| Compound | Symmetry | Case | Functional | Remark | Result |
|---|---|---|---|---|---|
| dissociative electron attachment to gas-phase CH₃CHFCH₃ producing CH₃CHF⁻ and CH₃ | - | parent molecule: 2-fluoropropane | CCSD(T)//ωB97X-D3(BJ) | not checked against measurements | thermodynamic threshold energy at 0 K 3.80 eV |
| diffusion of subsurface O toward the Co/Si-terminated CoSi(100) surface | - | oxygen at 1.3 atoms per nm², moving from its lowest energy minimum at depths of 2.15 to 4.3 Å to its lowest at depths up to 2.15 Å | RPBE on rescaled rev-vdW-DF2 geometries | not checked against measurements; a lower route may have been missed | overall classical barrier height (ZPE excluded) 0.76 eV |
| gas-phase dissociative ionization e⁻ + NiCp2 → NiCp + Cp⁺ + 2 e⁻ | - | - | r²SCAN-D4//ωB97X-D3(BJ) | not checked against measurements | thermodynamic threshold energy at 0 K 12.00 eV |
| PdAl | P213 | (110) surface, outer planes as cut: AlPd/Pd/Pd/AlPd at depths of 0.0/0.7/1.0/1.7 Å | RPBE//rev-vdW-DF2 | not checked against measurements | work function Φ 4.34 eV |
| amorphous InGaZnO₄ (a-InGaZnO₄) | - | Zn atom (bonded to 5 O; 3.42 Å from the defect) at interstitial H (charge -1; as H on metal; nearest metals In at 1.9 Å, In at 2.0 Å, Zn at 3.3 Å, Zn at 3.3 Å and Ga at 3.3 Å) | LAK on r²SCAN geometries | such values missed their lab check; a learned potential made the glass; usually not the lowest form at this charge | C_Q(⁶⁷Zn) 20.7 MHz |
| cubic silicon carbide | F4̄3m | intrinsic stacking fault (ISF) on (111), ε_∥ = +2% (biaxial, in-plane, tension positive) | HSE06 on r²SCAN geometries | - | −eΔφ across the fault, going toward the cation face (φ = electrostatic potential) 0.290 eV |
| cubic copper | Fm3̄m | B interstitial at the 60° 1/2⟨110⟩ dislocation, slip vector 1/2⟨110⟩ on (111), line sense along ⟨110⟩, one defect per 7.6 Å of dislocation length | PBEsol | the same calculation in r2SCAN missed its lab check | segregation energy to the dislocation, sign chosen so that positive means attraction 0.80 eV |
| cubic Ga₂LiRh | Fm3̄m | - | r2SCAN | not checked against measurements | Sharvin conductance per unit area through the (001) plane 0.932 ×10¹⁵ S/m²; Sharvin conductance per unit area through the (110) plane 0.890 ×10¹⁵ S/m²; Sharvin conductance per unit area through the (111) plane 0.924 ×10¹⁵ S/m²; average Sharvin conductance per unit area over all plane orientations 0.915 ×10¹⁵ S/m² |